Simulation summary

Cu (111), bare, HfCl4 adsorbed on a full inhibitor layer of 2,2,6,6-tetramethyl-3,5-heptanedione (enol) (bound by Hthd → C11H19O2* + ½ H2; 1.3 per nm²), lateral cell area 1.48 nm², under 10 Pa of gas by transition-state theory on rev-vdW-DF2//r2SCAN+rVV10 (remark: not checked against measurements; the inhibitors move aside, over an unknown barrier; with estimated vibrations) → log10 θ_mol,eq (fractional, non-reactive) at 250 °C -8.8
Ru (0001), bare, tetrakis(dimethylamido)hafnium adsorbed on a full inhibitor layer of pivalic acid (bound by tBuCOOH → C5H9O2* + ½ H2; 3.8 per nm²), less one molecule per cell,, lateral cell area 1.57 nm², under 10 Pa of gas by transition-state theory on r2SCAN+rVV10 (remark: not checked against measurements; with estimated vibrations) → log10 θ_mol,eq (fractional, non-reactive) at 250 °C -4.7
a-SiO2 slab with 4.1 surface OH per nm², Mo(CO)6 adsorbed on a full inhibitor layer of HCOOH (bound by HCOOH + OH* → CHO2* + H2O; 4.1 per nm²), lateral cell area 1.45 nm², under 10 Pa of gas by transition-state theory on r2SCAN+rVV10 (remark: not checked against measurements; one patch of a glass that a learned potential made; the slab has a lower form; with estimated vibrations) → log10 θ_mol,eq (fractional, non-reactive) at 250 °C -8.1
a-HfO2 slab with 6.7 surface OH per nm², trichloro(cyclopentadienyl)hafnium adsorbed on a full inhibitor layer of (dimethylamino)trimethylsilane (bound by SiMe3(NMe2) + H* → SiC3H9* + C2H7N; 2.5 per nm²), lateral cell area 1.19 nm², under 10 Pa of gas by transition-state theory on rev-vdW-DF2//r2SCAN+rVV10 (remark: not checked against measurements; one patch of a glass that a learned potential made; with estimated vibrations) → log10 θ_mol,eq (fractional, non-reactive) at 250 °C -8.6
amorphous Si3N4 with surface densities of 4.3 NH2 and 4.3 NH per nm², (cyclopentadienyl)tris(dimethylamido)hafnium adsorbed on a full inhibitor layer of hexafluoroacetylacetone (enol) (bound by Hhfac + NH2* → C5HO2F6* + NH3; 1.7 per nm²), lateral cell area 1.16 nm², under 10 Pa of gas by transition-state theory on HSE06-D3(BJ)//r2SCAN+rVV10 (remark: not checked against measurements; one patch of a glass that a learned potential made; the slab has a lower form; with estimated vibrations) → log10 θ_mol,eq (fractional, non-reactive) at 250 °C -10.3
a-Al2O3 slab with 7.2 surface OH per nm², bis(ethylbenzene)molybdenum adsorbed on a full inhibitor layer of acetylacetone (enol) (bound by Hacac + OH* → C5H7O2* + H2O; 3.6 per nm²), lateral cell area 1.11 nm², under 10 Pa of gas by transition-state theory on optB88-vdW//r2SCAN+rVV10 (remark: not checked against measurements; crowded by its periodic images; one patch of a glass that a learned potential made; the slab has a lower form; with estimated vibrations) → log10 θ_mol,eq (fractional, non-reactive) at 250 °C -4.4
bare W(110), MoCl5 adsorbed on a full inhibitor layer of hexanethiol (bound by HexSH → C6H13S* + ½ H2; 6.1 per nm²), 1.48 nm² cell, gas at 10 Pa by transition-state theory on optB88-vdW//r2SCAN+rVV10 (remark: not checked against measurements; each molecule is taken to wait as the bound ion; the adsorbed precursor is ionized, so this holds only at about one per cell; with estimated vibrations) → log10 θ_mol,eq (fractional, non-reactive) at 400 °C -4.3
bare TiN(100) slab, tetrakis(dimethylamido)hafnium adsorbed on a full inhibitor layer of 3-hexyne (bound by hexyne → C6H9* + ½ H2; 2.8 per nm²), less one molecule per cell,, lateral cell area 1.78 nm², under 10 Pa of gas by transition-state theory on optB88-vdW//r2SCAN+rVV10 (remark: not checked against measurements; its electronic state is in doubt; with estimated vibrations) → log10 θ_mol,eq (fractional, non-reactive) at 250 °C -4.2